Calculated properties

amorphous SiO2 with 4.1×10¹⁴ OH/cm², reaction O-H* + MoOCl4 → O-MoOCl3* + HCl, 10 Pa gas pressure, 1.45 nm² cell by transition-state theory on ωB97M-V//r2SCAN+rVV10 (remark: r2SCAN+rVV10 missed its lab check on sticking probabilities; one patch of a glass that a learned potential made; the slab has a lower form) -> Arrhenius activation energy of the reaction from the adsorbed state (250 °C) 0.53 eV, log10 of the rate constant of the reaction from the adsorbed state in s⁻¹ (250 °C) 7.2, log10 of the reverse rate constant in s⁻¹ (250 °C) 11.2, log10 of the reaction probability per collision (250 °C) -1.7
low-density amorphous InGaZnO4 (5.53 g/cm³), O atom (bonded to 2 In and 1 Zn; 3.45 Å from the defect) at an O vacancy holding one H (charge -1; as H on metal; the missing O was bonded to 3 In and 1 Ga; nearest metals Zn at 1.4 Å, In at 1.8 Å, In at 2.3 Å, Ga at 3.0 Å and Ga at 3.5 Å) by DFT-r2SCAN (remark: not checked against measurements; a learned potential made the glass; metals trap two of the electrons, and in HSE06 such forms are almost never as stable as charge +1; includes a lasting rearrangement of the glass; without the cell's charged background, about 0.2 eV higher per unit of positive charge; with the core hole its sign may differ) -> initial-state O 1s binding-energy shift (relative to its element's mean in the defect-free film) -0.48 eV, initial-state O 1s binding-energy shift (relative to the same atom without the defect) 0.02 eV